First-principles data

At the HSE03 level, HfZrMo2Si2 (space group Cm) shows a density of states within about 0.2 eV of the Fermi energy of 0.431 states/eV per atom.

According to PBEsol, SrScGa₂ (space group Amm2) has a density of states within about 0.2 eV of the Fermi energy of 0.691 states/eV per atom, a Fermi-surface average of v_F of 3.341 10⁵ m/s, a G_VRH of 25.36 GPa, a Hill Young's modulus E_H of 63.11 GPa, an intraband plasma frequency ω_p (isotropic average) of 3.035 eV and a direction-averaged ρλ of 19.89 10⁻¹⁶ Ω m².

According to rSCAN, YSc₂ (space group R3̄m) has a density of states within about 0.2 eV of the Fermi energy of 1.806 states/eV per atom and a Fermi-surface average of v_F of 2.048 10⁵ m/s.

At the MS2 level, VWMoRu (space group F-43m) shows a density of states within about 0.2 eV of the Fermi energy of 0.928 states/eV per atom and a Fermi-surface average of v_F of 3.480 10⁵ m/s.

According to HSE06, GaAgTe₄ (space group P2/m) (1 GPa) has a density of states within about 0.2 eV of the Fermi energy of 0.257 states/eV per atom.

At the r²SCAN level, Hf₃ZrC₄ (space group I4/mmm) shows a density of states within about 0.2 eV of the Fermi energy of 0.121 states/eV per atom.

According to LAK, TiAl₂Si₂ (space group P3̄m1) has a density of states within about 0.2 eV of the Fermi energy of 0.283 states/eV per atom.

According to PBEsol, Mo₃Cr (space group Immm) has a density of states within about 0.2 eV of the Fermi energy of 0.687 states/eV per atom and a Fermi-surface average of v_F of 5.951 10⁵ m/s.